Simulation summary

Q: What does DFT (PBEsol) give for Al1 Ga1 Te5 in I4̄?
A: The static dielectric constant ε0 is 23.1.

Q: What does r2SCAN meta-GGA give for In1 Na1 S1 Te1 in Cc?
A: The static dielectric constant ε0 is 8.5.

Q: What does DFT (PBEsol) give for Ba2SeS2 in Cmc21?
A: The static dielectric constant ε0 is 20.2.

Task: estimate the DFT (PBEsol) result for Ba1 Bi1 Ga1 in P3m1 (remark: doubtful).
Answer: static dielectric constant ε0 37.9

Task: estimate the r2SCAN meta-GGA result for CsNaZnS2 in C2/c.
Answer: static dielectric constant ε0 9.2

Task: estimate the r²SCAN+D3(BJ) result for H8 Pd1 Pt1 Sr2 in C2/m.
Answer: static dielectric constant ε0 11.0

Q: What does DFT (PBEsol) give for C1 K1 N4 Na3 Si1 in Cm (remark: doubtful)?
A: The static dielectric constant ε0 is 18.0.

Q: What does r²SCAN+D3(BJ) give for B1 silver monochloride?
A: The static dielectric constant ε0 is 10.1.
Measurements on AgCl (Fm-3m) find a static permittivity of 11.2 (298 K).

Q: What does DFT (PBEsol) give for Bi2 Hf1 O6 Pb1 in R3?
A: The static dielectric constant ε0 is 45.0.

Q: What does DFT (PBEsol) give for Cs2CdS2 in Ibam?
A: The static dielectric constant ε0 is 9.7.

Q: What does DFT (PBEsol) give for Al2 B2 Ga1 N5 in R3m?
A: The static dielectric constant ε0 is 10.7.

Q: What does DFT (PBEsol) give for ordered Cs₀.₂₅K₀.₂₅Rb₀.₅NaTe in I4mm?
A: The static dielectric constant ε0 is 9.0.